Computed values

- Ru5Ge (Cmmm), +1.5% shear strain between [001] and [100]: r2SCAN mean NN distance 2.602 angstrom, shortest Ge–X distance (X in the first shell) 2.654 angstrom, d_max from Ge to its first coordination shell 2.781 angstrom